First-principles data

parallel bilayer of MgCl2 on H-MoTe2 with its upper layer shifted 5/6 of the cell's long diagonal from AbA AbC stacking, sites lettered from the bottom, anions in capitals, strained to a common lattice, AbA BcA is at 1/3 by r²SCAN+rVV10 (remark: not checked against measurements) => energy with respect to AbA BcA stacking 33.06 meV per unit cell, interlayer separation measured between the facing planes of atoms 3.781 Å, potential step (top vacuum minus bottom vacuum) 113.2 mV
parallel bilayer of ZrS2 on H-MoTe2 in AbA AbC stacking, sites lettered from the bottom, anions in capitals, strained to a common lattice by optB86b-vdW (remark: not checked against measurements; rough, as the gap is nearly or fully closed; sensitive to the choice of valence shells) => energy with respect to AbA BcA stacking 87.06 meV per unit cell, interlayer separation measured between the facing planes of atoms 3.700 Å